Calculated properties

formula, case, theory, remark, electric quadrupole interaction constant C_Q(⁶⁷Zn) [MHz]
InGaZnO4 in a low-density amorphous state at 5.24 g/cm³, "Zn atom (bonded to 4 O at 1.88 to 2.05 Å), pristine, quenched model 2", LAK on r²SCAN geometries, such values missed their lab check; a learned potential made the glass, -27.0